Simulation summary

r2SCAN predicts that the magnesium iridium phosphide Mg2Ir2P [P4/mbm, tetragonal] has a principal component of the electric field gradient at the magnesium site of 2.19 ×10²¹ V/m², an EFG asymmetry (Mg) of 0.04, an abs(C_Q) for Mg of 10.5 MHz, a maximum magnesium nuclear quadrupole resonance (NQR) frequency of 3.16 MHz, a principal component of the electric field gradient at the phosphorus site of 5.34 ×10²¹ V/m² and an EFG asymmetry (P) of 0.00.
r2SCAN gives the calcium ruthenium nitride Ca3RuN3 [Cmcm, orthorhombic] a principal component of the electric field gradient at the ruthenium site of -6.06 ×10²¹ V/m², an EFG asymmetry (Ru) of 0.30, an abs(C_Q) for Ru of 67.4 MHz and a maximum ruthenium nuclear quadrupole resonance (NQR) frequency of 19.9 MHz.
r2SCAN gives the yttrium cobalt silicide YCo4Si2 [P42/mnm, tetragonal] a principal component of the electric field gradient at the yttrium site of 2.36 ×10²¹ V/m², an EFG asymmetry (Y) of 0.23, a principal component of the electric field gradient at the cobalt site of 2.08 ×10²¹ V/m², an EFG asymmetry (Co) of 0.27, an abs(C_Q) for Co of 21.1 MHz and a maximum cobalt nuclear quadrupole resonance (NQR) frequency of 4.48 MHz.
r2SCAN predicts that Sr3P2O2S6 [P-3m1, trigonal] has a principal component of the electric field gradient at the sulfur site of 16.2 ×10²¹ V/m², an EFG asymmetry (S) of 0.03, an abs(C_Q) for S of 27.1 MHz and a maximum sulfur nuclear quadrupole resonance (NQR) frequency of 13.6 MHz.
r2SCAN predicts that Y3PdZn3 intermetallic [Imm2, orthorhombic] has a principal component of the electric field gradient at the palladium site of 12.8 ×10²¹ V/m², an EFG asymmetry (Pd) of 0.09, an abs(C_Q) for Pd of 204 MHz and a maximum palladium nuclear quadrupole resonance (NQR) frequency of 61.1 MHz.
r2SCAN+rVV10 gives C12H16CdN2O10 [P-1, triclinic] a principal component of the electric field gradient at the nitrogen site of -7.23 ×10²¹ V/m², an EFG asymmetry (N) of 0.21, an abs(C_Q) for N of 3.57 MHz, a maximum nitrogen nuclear quadrupole resonance (NQR) frequency of 2.87 MHz, a principal component of the electric field gradient at the cadmium site of -8.43 ×10²¹ V/m² and an EFG asymmetry (Cd) of 0.89.
r2SCAN gives the cesium potassium aluminum fluoride CsK2Al3F12 [R-3m, rhombohedral] a principal component of the electric field gradient at the cesium site of -0.41 ×10²¹ V/m², an EFG asymmetry (Cs) of 0.00, an abs(C_Q) for Cs of 0.034 MHz, a maximum cesium nuclear quadrupole resonance (NQR) frequency of 0.007 MHz, a principal component of the electric field gradient at the potassium site of -2.40 ×10²¹ V/m² and an EFG asymmetry (K) of 0.00.
r2SCAN predicts that Na2Mo2O5(SeO3)2 [C2/c] has a principal component of the electric field gradient at the molybdenum site of -6.91 ×10²¹ V/m², an EFG asymmetry (Mo) of 0.62, an abs(C_Q) for Mo of 3.68 MHz, a maximum molybdenum nuclear quadrupole resonance (NQR) frequency of 1.04 MHz, a principal component of the electric field gradient at the selenium site of -36.4 ×10²¹ V/m² and an EFG asymmetry (Se) of 0.16.
r2SCAN+rVV10 gives LaIrBr [P-3m1] a principal component of the electric field gradient at the lanthanum site of -5.10 ×10²¹ V/m², an EFG asymmetry (La) of 0.00, an abs(C_Q) for La of 25.4 MHz, a maximum lanthanum nuclear quadrupole resonance (NQR) frequency of 5.44 MHz, a principal component of the electric field gradient at the bromine site of -1.70 ×10²¹ V/m² and an EFG asymmetry (Br) of 0.00.
r2SCAN+rVV10 predicts that Gd2TeI2 [R-3m, rhombohedral] has a principal component of the electric field gradient at the iodine site of 1.50 ×10²¹ V/m², an EFG asymmetry (I) of 0.24, an abs(C_Q) for I of 25.0 MHz and a maximum iodine nuclear quadrupole resonance (NQR) frequency of 7.42 MHz.
r2SCAN gives the yttrium copper germanide Y2CuGe3 [Fmmm, orthorhombic] a principal component of the electric field gradient at the copper site of -0.47 ×10²¹ V/m², an EFG asymmetry (Cu) of 0.82, an abs(C_Q) for Cu of 2.52 MHz and a maximum copper nuclear quadrupole resonance (NQR) frequency of 1.39 MHz.
r2SCAN+rVV10 gives MgTe [I4/m] a principal component of the electric field gradient at the magnesium site of 0.65 ×10²¹ V/m², an EFG asymmetry (Mg) of 0.26, an abs(C_Q) for Mg of 3.13 MHz, a maximum magnesium nuclear quadrupole resonance (NQR) frequency of 0.928 MHz, a principal component of the electric field gradient at the tellurium site of 6.61 ×10²¹ V/m² and an EFG asymmetry (Te) of 0.93.
r2SCAN predicts that the lanthanum rhodium tin phosphide LaRh2SnP [P4/nmm, tetragonal] has a principal component of the electric field gradient at the lanthanum site of -4.36 ×10²¹ V/m², an EFG asymmetry (La) of 0.00, an abs(C_Q) for La of 21.7 MHz, a maximum lanthanum nuclear quadrupole resonance (NQR) frequency of 4.65 MHz, a principal component of the electric field gradient at the tin site of -2.17 ×10²¹ V/m² and an EFG asymmetry (Sn) of 0.00.
r2SCAN+rVV10 predicts that Sr8As5I [I-4, tetragonal] has a principal component of the electric field gradient at the iodine site of 2.60 ×10²¹ V/m², an EFG asymmetry (I) of 0.00, an abs(C_Q) for I of 43.3 MHz and a maximum iodine nuclear quadrupole resonance (NQR) frequency of 13.0 MHz.
r2SCAN+rVV10 predicts that BaCuScTeS2 [Cmcm, orthorhombic] has a principal component of the electric field gradient at the barium site of 3.78 ×10²¹ V/m², an EFG asymmetry (Ba) of 0.46, an abs(C_Q) for Ba of 21.6 MHz, a maximum barium nuclear quadrupole resonance (NQR) frequency of 11.2 MHz, a principal component of the electric field gradient at the copper site of 2.39 ×10²¹ V/m² and an EFG asymmetry (Cu) of 0.54.
r2SCAN predicts that BaRh3BAs [Cmcm, orthorhombic] has a principal component of the electric field gradient at the barium site of -4.10 ×10²¹ V/m², an EFG asymmetry (Ba) of 0.42, an abs(C_Q) for Ba of 23.4 MHz, a maximum barium nuclear quadrupole resonance (NQR) frequency of 12.0 MHz, a principal component of the electric field gradient at the boron site of 0.14 ×10²¹ V/m² and an EFG asymmetry (B) of 0.07.
r2SCAN predicts that CaPtGa intermetallic [Pnma, orthorhombic] has a principal component of the electric field gradient at the calcium site of 1.28 ×10²¹ V/m², an EFG asymmetry (Ca) of 0.03, an abs(C_Q) for Ca of 1.27 MHz, a maximum calcium nuclear quadrupole resonance (NQR) frequency of 0.272 MHz, a principal component of the electric field gradient at the gallium site of 3.62 ×10²¹ V/m² and an EFG asymmetry (Ga) of 0.64.
r2SCAN+U predicts that the cesium indium molybdenum fluoride CsIn2MoF8 [P-1, triclinic] has a principal component of the electric field gradient at the cesium site of -4.98 ×10²¹ V/m², an EFG asymmetry (Cs) of 0.43, an abs(C_Q) for Cs of 0.413 MHz, a maximum cesium nuclear quadrupole resonance (NQR) frequency of 0.087 MHz, a principal component of the electric field gradient at the indium site of -26.8 ×10²¹ V/m² and an EFG asymmetry (In) of 0.26.
r2SCAN gives the yttrium zinc oxide Y2ZnO4 [Fd-3m, cubic] a principal component of the electric field gradient at the yttrium site of 1.06 ×10²¹ V/m², an EFG asymmetry (Y) of 0.00, a principal component of the electric field gradient at the zinc site of 0.00 ×10²¹ V/m², a principal component of the electric field gradient at the oxygen site of 5.67 ×10²¹ V/m², an EFG asymmetry (O) of 0.00 and an abs(C_Q) for O of 3.51 MHz.
r2SCAN+rVV10 gives C8H13CdCl2N5O4 [P-1, triclinic] a principal component of the electric field gradient at the cadmium site of 3.97 ×10²¹ V/m² and an EFG asymmetry (Cd) of 0.42.
r2SCAN gives La4YAg5 intermetallic [P4/mmm, tetragonal] a principal component of the electric field gradient at the yttrium site of 3.34 ×10²¹ V/m² and an EFG asymmetry (Y) of 0.00.
r2SCAN+rVV10 gives the sodium silver lead bromide NaAgPbBr4 [Imma, orthorhombic] a principal component of the electric field gradient at the lead site of -6.89 ×10²¹ V/m² and an EFG asymmetry (Pb) of 0.66.
r2SCAN gives MgAl2GeN4 [I-42m, tetragonal] a principal component of the electric field gradient at the magnesium site of 0.51 ×10²¹ V/m², an EFG asymmetry (Mg) of 0.00, an abs(C_Q) for Mg of 2.46 MHz, a maximum magnesium nuclear quadrupole resonance (NQR) frequency of 0.738 MHz, a principal component of the electric field gradient at the aluminum site of 0.81 ×10²¹ V/m² and an EFG asymmetry (Al) of 0.00.
r2SCAN+rVV10 predicts that HfSnBi intermetallic [P4/nmm, tetragonal] has a principal component of the electric field gradient at the hafnium site of -6.97 ×10²¹ V/m², an EFG asymmetry (Hf) of 0.00, an abs(C_Q) for Hf of 568 MHz, a maximum hafnium nuclear quadrupole resonance (NQR) frequency of 122 MHz, a principal component of the electric field gradient at the tin site of -21.4 ×10²¹ V/m² and an EFG asymmetry (Sn) of 0.00.